Simulation summary

a-InGaZnO (In:Ga:Zn = 1:4:1), O atom (neighbours Ga at 1.87 Å (which has 4 O), Zn at 1.97 Å (4 O), Zn at 2.08 Å (4 O), Ga at 2.10 Å (5 O); 2.49 Å from the defect) at interstitial H (charge -1; as H on metal; nearest metals Ga at 1.7 Å, Zn at 1.8 Å, Ga at 2.8 Å, Ga at 3.0 Å and Ga at 3.1 Å) by DFT (r2SCAN) (remark: such values missed their lab check; a learned potential made the glass; usually not the lowest form at this charge) => C_Q(¹⁷O) -2.78 MHz, quadrupolar asymmetry 0.29